{"compound": "Fm-3m Au(111) on Fm-3m PoO2(111)", "method": "r2SCAN+rVV10", "remark": "this method failed a lab check: work of separation", "interface separation energy [J/m^2]": 0.689}
{"compound": "Zr (10-10)/TaB (010) interface, fit 2", "method": "r2SCAN+rVV10", "interface separation energy [J/m^2]": 5.16, "closest atomic contact across the interface [Å]": 2.69, "contact potential [eV]": -0.534}
{"compound": "Bi2Ir2O7 (111)/Li3P (0001) interface", "method": "r2SCAN+rVV10", "remark": "this method failed a lab check: work of separation", "interface separation energy [J/m^2]": 1.84}
{"compound": "BaMg2As2 (0001)/Si (100) interface, fit 4", "method": "r2SCAN+rVV10", "interface separation energy [J/m^2]": 1.22, "closest atomic contact across the interface [Å]": 2.43, "interface dipole potential step ΔV [eV]": -1.59}
{"compound": "P63/mmc Ti(0001) on R-3 Mo3Te4(10-11)", "method": "r2SCAN+rVV10", "interface separation energy [J/m^2]": 2.51, "closest atomic contact across the interface [Å]": 2.61, "contact potential [eV]": -0.422}
{"compound": "Tm (10-10)/Bi2Te3 (0001) interface", "method": "r2SCAN+rVV10", "remark": "this method failed a lab check: work of separation", "interface separation energy [J/m^2]": 2.23}
{"compound": "CaO2 (001)/Ca3PN (100) interface", "method": "r2SCAN+rVV10", "interface separation energy [J/m^2]": 1.66, "closest atomic contact across the interface [Å]": 1.76, "interface dipole potential step ΔV [eV]": 0.721}
{"compound": "TiSi2 (010) [Cmcm]/Na2Se (110) interface, fit 2", "method": "r2SCAN+rVV10", "remark": "this method failed a lab check: work of separation", "interface separation energy [J/m^2]": 0.695}
{"compound": "HfO2 (001) [Pbca]/GeAsSe (001) interface", "method": "r2SCAN+rVV10", "interface separation energy [J/m^2]": 0.383, "closest atomic contact across the interface [Å]": 2.71, "interface dipole potential step ΔV [eV]": 1.28}
{"compound": "Ag(001) on MoN(10−11) (δ-MoN structure)", "method": "r2SCAN+rVV10", "work of interfacial separation per unit area [J/m^2]": 2.03, "work of adhesion (limited to the metal's work of cohesion) [J/m^2]": 2.03, "contact angle [°]": 55.7, "separation between the metal and substrate slabs [Å]": 2.09}
{"compound": "AlGa3N4 (010) [wurtzite (11-20)]/ZnGa2S4 (100) interface", "method": "r2SCAN+rVV10", "interface separation energy [J/m^2]": 0.466, "closest atomic contact across the interface [Å]": 2.40, "interface dipole potential step ΔV [eV]": 0.707}
{"compound": "MgO (100)/PbTe (100) interface", "method": "r2SCAN+rVV10", "interface separation energy [J/m^2]": 0.406, "closest atomic contact across the interface [Å]": 3.27, "interface dipole potential step ΔV [eV]": -0.431}
{"compound": "C2/c SrSiO3(10-1) on R-3m GeSb2Te4(0001)", "method": "r2SCAN+rVV10", "interface separation energy [J/m^2]": 0.294, "closest atomic contact across the interface [Å]": 2.97, "interface dipole potential step ΔV [eV]": -0.0657}
{"compound": "LaPd3 (100)/Cu (100) interface, fit 4", "method": "r2SCAN+rVV10", "interface separation energy [J/m^2]": 3.50, "closest atomic contact across the interface [Å]": 2.52, "contact potential [eV]": 0.298}
{"compound": "K2SO4 (100)/WSe2 (0001) interface", "method": "r2SCAN+rVV10", "interface separation energy [J/m^2]": 0.189, "closest atomic contact across the interface [Å]": 3.31, "interface dipole potential step ΔV [eV]": -0.205}
{"compound": "ScNiSb (110)/KBiS2 (10-14) interface", "method": "r2SCAN+rVV10", "interface separation energy [J/m^2]": 1.07, "closest atomic contact across the interface [Å]": 2.51, "interface dipole potential step ΔV [eV]": 0.984}